Simulation summary

According to PBE0-D3(BJ)/SMD//B3LYP-D4, Ga–P oxidation by H₂O₂(aq) in GaP modeled as the Ga(OH)₂(H₂O)-PH₂ cluster (1 extra explicit H2O, 1 M etchant, multistep oxidation) (remark: this method missed its lab check; B3LYP-D4 and ωB97M-V disagree, so the saddle may be misplaced; the metal has fewer neighbors than in many solids, so may react far more easily than its film; the metal may hold too few waters; ωB97M-V's barriers on metals are below measured ones) has a Gibbs free energy barrier at 25 °C (largest rise from the reactants or any preceding minimum) of 86.8 kJ mol⁻¹ and a log10 of the reaction rate per bond in 1/s from the Eyring equation at 25 °C with 1 M etchant of -2.4.

At the PBEsol on HSE06 geometries level, Ba on Hf's site next to interstitial Cu in monoclinic HfO2 in P21/c (charge 0, spin 1/2, about C1 symmetry, nucleus: Ba with 7 O at 2.35 to 2.62 Å, part of the defect, 3.13 Å from the atom with the most spin) (remark: the isotropic part lacks core polarization) shows an isotropic ¹³⁷Ba hyperfine coupling a of -3.58 MHz and an anisotropic ¹³⁷Ba hyperfine parameter b (A∥ = a + 2b) of 0.51 MHz.

According to ωB97X-D3(BJ), the transition state of the gas-phase ligand exchange CuCl + GeH4 → CuH + GeH3Cl (singlet path) has a length of the Cu-Cl bond being cleaved of 2.12 Å, a Mayer bond order for the Cu-Cl bond being cleaved of 0.78, a length of the Ge-H bond being cleaved of 2.81 Å, a Mayer bond order for the Ge-H bond being cleaved of 0.09, a length of the developing copper–hydrogen bond of 1.49 Å and a forming-bond Cu-H Mayer BO of 0.85.

At the r²SCAN on HSE06 geometries level, Re on Zn's site in wurtzite ZnO in P63mc (charge +2, spin 3/2, about Cs symmetry) shows a N↑ − N↓ summed over all O atoms of 0.72 electrons, a N↑ − N↓ summed over all Re atoms of 2.14 electrons and a N↑ − N↓ summed over all Zn atoms of 0.15 electrons.

At the transition-state theory on rev-vdW-DF2//r²SCAN+rVV10 level, the reaction TiCl4 → TiCl3* + Cl* (dissociative adsorption) on pristine Al(111) surface (A = 1.10 nm² per surface cell) (remark: r2SCAN+rVV10 missed its lab check on barriers; a structure isn't fully relaxed) shows a log10(k/s⁻¹) from the adsorbed state at 100 °C of 10.4, a log10(k/s⁻¹) from the adsorbed state at 200 °C of 10.9, a log10(k/s⁻¹) from the adsorbed state at 300 °C of 11.2 and a log10(k/s⁻¹) from the adsorbed state at 400 °C of 11.5.

According to HSE06 on r²SCAN geometries, an In atom (bonded to 4 O; 3.31 Å from the defect) at interstitial H (charge -1; as a hydroxyl; nearest metals Zn at 2.5 Å, Zn at 2.8 Å, In at 2.8 Å, In at 2.8 Å and Zn at 2.8 Å) in amorphous phase of In-Ga-Zn-O with 5:1:3 cation stoichiometry (remark: such values missed their lab check, which had only other elements; a learned potential made the glass; it may ionize in a larger cell; metals trap two of the electrons, and in HSE06 such forms are almost never as stable as charge +1; includes a lasting rearrangement of the glass) has a QCC C_Q for In-115 of 215 MHz.

According to r²SCAN, interstitial iodine (Iᵢ) in OsAl in No. 221 (I_Al plus the kicked-out Al atom, p_I2 = 1 bar, competing compounds not considered) (remark: not checked against measurements; the lowest interstitial has a host atom off its site, which may take a high barrier to reach; the small cell strains the interstitial, raising its energy) has a common logarithm of the equilibrium I-to-host atom ratio in solid solution at 100 °C of -145.6, a common logarithm of the equilibrium I-to-host atom ratio in solid solution at 400 °C of -82.7 and a common logarithm of the equilibrium I-to-host atom ratio in solid solution at 800 °C of -53.5.

According to PBEsol, the band of the C-C stretch of CH bonded to two C and Rh (mixed with the skeletal bend at Rh bonded to two C and 9 Rh; the 2nd highest in wavenumber of 3 such; one mode per cell) at the reacting site after the step RuCp2 → Ru(C5H5)* + C5H5* on adsorbate-free Rh(111) (in-plane cell area of 1.0 nm²) (remark: such values missed their lab check in r2SCAN+rVV10; the product may have lower forms) has a ν̃_harm of 977 cm-1.

At the r²SCAN+rVV10 level, the reaction Nb-O + H2 → Nb-H + H-O of one molecule with one Nb-O bond in amorphous phase of Nb₂O₅ (representative scissile bond of 1.89 Å, attacked Nb center 7-fold coordinated by O, departing O 2-fold by Nb with a bond angle of 139°) (remark: this method missed its lab check on reaction energies; a learned potential made the glass; other bonds change too; the search is unsure in glasses with a metal; reducing the cations instead may be far more favourable; the attacked bond doesn't fully break) shows an energy change on reaction, starting from the free gas and the gas-free glass (negative when favoured) of 1.22 eV.

According to r²SCAN on r²SCAN+rVV10 geometries, a C atom (bonded to 3 H and N; C-N 1.46 Å) of intact adsorbed Sn(NMe2)4 on ZrO₂(1̄11) (monoclinic, clean surface) (adsorption density 0.75 nm⁻²) has a ground-state QTAIM charge of C of 0.31 e, a Bader charge of C with the core hole (hole charge included) of -0.79 e and a Bader electrons gained by the adsorbate upon core-hole creation (overestimates the charge transfer) of 0.17.

At the PBEsol level, the band of the Si-O stretch of OH bonded to Si (mixed with the bend of OH bonded to Si; motion of the slab's own bonds; the higher in wavenumber of 2 such; one mode per cell) at the reacting site after the step O-Hf(C5H5)(NMe2)2* → O-HfH(C5H5)(NMe2)* + MeN=CH2 (earlier: HfCp(NMe2)3 binds at O-H and loses NMe2 as HNMe2) on (101) surface of α-cristobalite SiO₂ with 4.9 Q³ silanols/nm² (in-plane cell area of 1.6 nm²) (remark: the product may have lower forms) shows an average interatomic distance in the bonds that stretch of 1.620 Å.

According to optB88-vdW on rev-vdW-DF2 geometries, an ordered monolayer of the alcohol C4H10O (R-OH → RO* + ½ H2, R = butyl) on bare Pt(111) substrate (surface density 5 molecules per nm², 1 in each cell) (remark: not checked against measurements; noisy by about 0.05 eV) has a work function of the bare surface of 6.01 eV.

At the r²SCAN level, Al on Si's site next to F on O's site in Si2N2O in Cmc21 (in its lowest form at each charge) (remark: the pair may not be bound; not checked against measurements) shows a relaxation volume of the defect with charge -2, electron chemical potential at the VBM of 9.2 Å^3, a trace of the relaxation volume tensor for q = -2, EF at the CBM of -12.1 Å^3, a slope of defect formation energy vs. (001) biaxial tensile strain, charge state -2, Fermi level at VBM of -95 meV/% and a strain derivative of the defect formation energy under uniaxial tension along [100], charge state -2, Fermi level at the VBM of -31 meV/%.

At the HSE06 level, potassium substituting for indium (KIn) in InAl₃As₄ in No. 215 (ordered alloy) shows a zero-phonon line energy E_ZPL for capture of an electron by the defect with charge -1 of 0.99 eV, a dFC (electron capture, initial charge state -1) of 0.18 eV, a ⟨ħω⟩ (e⁻ capture, initial q = -1) of 36 meV, a lower-bound Huang-Rhys factor for capture of an electron by the defect with charge -1 of 5.0, a configuration-coordinate crossing-point barrier for electron capture by the -1 charge state of 0.92 eV and a vertical emission energy for radiative electron capture by the -1 state of 0.81 eV.

According to r²SCAN, an In atom (neighbours O at 2.07, 2.10, 2.12, 2.13 and 2.14 Å; nearest metal Ga at 3.30 Å; 3.12 Å from the defect) at an O vacancy with one H 2.2 Å away (charge 0; as H on metal; the missing O was bonded to 3 Ga; the metals nearest to the vacant site are Ga at 1.6 Å, Ga at 1.7 Å, Ga at 2.4 Å, Ga at 3.7 Å and Ga at 3.7 Å) in amorphous In-Ga-Zn oxide (In:Ga:Zn = 1:4:1) (remark: not checked against measurements; a learned potential made the glass; this method's Ga and In couplings were 30 to 70% too small in two measured radicals; the isotropic part lacks core polarization; this form is never the stable one in HSE06) has an isotropic hyperfine parameter a for In-115 of -19.0 MHz, a ¹¹⁵In hyperfine interaction along the principal axis of weakest coupling of -16.3 MHz, a principal ¹¹⁵In hyperfine coupling constant of intermediate magnitude of -20.1 MHz and an A_max(¹¹⁵In) (hyperfine principal value of largest magnitude) of -20.7 MHz.

At the PBE0-D3(BJ) on r²SCAN+rVV10 geometries level, one He atom in amorphous phase of TiSi₂O₆ (lowest-energy interstitial site of one cell, centre 3.2 Å from the nearest pristine host atom, shortest contact with the host He···O 3.20 Å) (remark: not checked against measurements; a learned potential made the glass) shows an E(host + dissolved gas) − E(host) − E(free gas) of -0.06 eV.

According to r²SCAN+rVV10, the ligand transfer F* + SiCl4 → Cl* + SiFCl3, which hands Cl to the added Ga atom (originally bonded to 6 F) on GaF₃(011̄2) with a single GaF₃ unit added (surface area of 2.01 nm² per cell) (remark: the product has a lower form) has a ZPE correction to the reaction energy (separated reactants → separated products) of 0.00 eV.

According to r²SCAN, an N vacancy with 2 H atoms added near the interface between Si₃N₄ and the polar faces of GaN (1.5 Å into amorphous Si₃N₄ from interface 1 (Ga face, (0001), of GaN)) (remark: one site in one model; shallow levels aren't counted; the passivant doesn't stay bonded at the defect; the defect moves or rebonds away from this site) has a preferred charge state in the p-type limit (Fermi level at the GaN VBM) of 3 e and a charge state with the lowest formation energy for EF at the CBM of GaN of -1 e.

At the rev-vdW-DF2 level, a single W_Si defect in the first atomic layer of Ti₅Si₃(0001) (Si/Ti termination) (remark: this method missed its lab check on pure metals; reference state: run without spin, though it may be magnetic) shows a segregation energy E_seg with respect to the same type of site at a depth of 5.1 Å (negative if this site is favoured) of -0.16 eV.

According to DD-r²SCAN, cobalt substituting for titanium (CoTi) in anatase titanium(IV) oxide in No. 141 (total magnetization (μB): 4 for q = -1, 3 for q = -2) (remark: the host also self-traps holes; such barriers missed their lab check, and real ones can be far lower) has a ΔEb for h⁺ capture (Marcus), initial charge state -2 of 0.80 eV.

According to rev-vdW-DF2, COOH adsorbed on O-precovered Ru(0001) with 9.8 O atoms per nm² (in-plane cell area 1.02 nm²) (remark: this method missed its lab check on clean surfaces) has a formation energy taking H₂O(g), CH₄(g) and H₂(g) as reference states of 1.42 eV and a change in adsorption energy relative to the clean surface (positive = weaker binding) of 0.41 eV.

At the RPBE//rev-vdW-DF2 level, N(CH3)2 adsorbed on Al/Rh-terminated RhAl(110) precovered with 11.9 Al per nm² (1.01 nm² cell) (remark: the same calculation in rev-vdW-DF2 missed its lab check on clean surfaces) shows a formation energy taking CH₄(g), NH₃(g) and H₂(g) as reference states of 1.54 eV and a change in adsorption energy relative to the clean surface (positive = weaker binding) of -1.02 eV.

According to RPBE//rev-vdW-DF2, the CH₃CCH₂–NiSi(010) adsorption system (nickel/silicon surface termination, Miller indices in the b < a < c setting) (remark: the same calculation in rev-vdW-DF2 missed its lab check) has a formation energy relative to CH₄(g) and H₂(g) of 2.92 eV.

According to r²SCAN, gallium monophosphide in No. 186 (wurtzite phase, under uniaxial tensile stress in the [0001] direction) has a separation of the gallium–phosphorus neighbours most extended by the load at 12.5% applied tensile strain of 2.646 Å, a separation of the gallium–phosphorus neighbours most extended by the load at 15% applied tensile strain of 2.736 Å, a separation of the gallium–phosphorus neighbours most extended by the load at 16.2% applied tensile strain of 2.786 Å and a separation of the gallium–phosphorus neighbours most extended by the load at 17.5% applied tensile strain of 2.840 Å.